compound, case, theory, remark, per-cell infrared absorption intensity for light polarized normal to the surface [km/mol]
Q³ α-cristobalite SiO2(101) surface (4.9 SiOH nm⁻²), "band of the bend of OH bonded to Si (mixed with the Si-O stretch of OH bonded to Si; one mode per cell) at the reacting site before the step O-HfCl3* + H2Se → O-HfCl2(SeH)* + HCl (earlier: HfCl4 binds at O-H and loses Cl as HCl), supercell cross-section 1.6 nm²", PBEsol, not checked against measurements, 50